Computed values

Task: estimate the PBEsol + Landauer transport result for Ni at the Σ13 (510)[001] symmetric tilt grain boundary in bcc Mo (interstitial, 3.95 solute atoms per nm²) (remark: the same calculation in r2SCAN missed its lab check on pure metals' clean boundaries; may not be converged).
Answer: specific resistance added to the clean boundary's 0.033 fΩ m², specific resistance 0.593 fΩ m², mean electron reflection probability 43.0 % and Landauer conductance per area 0.7252 ×10¹⁵ S/m²